When orthorhombic Sm₃ReO₇ (Amm2) is calculated with r2SCAN shifted to the HSE06 gap, the refractive index at long wavelengths is 2.18, the electronic permittivity is 4.74, the refractive index at 589 nm is 2.11, the birefringence at long wavelengths is 0.076, the birefringence at 589 nm is 0.549 and the onset of direct absorption at 1 per μm is 1.89 eV. When cubic BaCl₂ is calculated with r2SCAN+rVV10 shifted to the HSE06 gap, the refractive index at long wavelengths is 1.70, the electronic permittivity is 2.88, the refractive index at 589 nm is 1.72, the Abbe number is 48, the onset of direct absorption at 1 per μm is 7.17 eV and the calculated onset above band gap is 0.26 eV. In experiments on BaCl2 (α, Pnma), the refractive index is 1.73 (at 589 nm). When Rb2CeAg2Se4 (C2/m) is calculated with r2SCAN+rVV10 shifted to the HSE06 gap, the refractive index at long wavelengths is 2.52, the electronic permittivity is 6.36, the refractive index at 589 nm is 2.78, the birefringence at long wavelengths is 0.340, the birefringence at 589 nm is 0.597 and the onset of direct absorption at 1 per μm is 1.46 eV. We ran r2SCAN+rVV10 shifted to the HSE06 gap on ThTe3 (P21/m) and found that its refractive index at long wavelengths is 3.19, its electronic permittivity is 10.2, its refractive index at 589 nm is 3.69, its birefringence at long wavelengths is 0.968, its birefringence at 589 nm is 1.379 and its onset of direct absorption at 1 per μm is 1.20 eV.